DFT results

crystal & space group & theory & remark & ΔH$_{f}$ [eV/atom] \\
\hline
Ge$_{2}$SSe & P2$_{1}$/c, No. 14 & LDA & doubtful: it includes the strain energy of another functional's geometry & -0.3 \\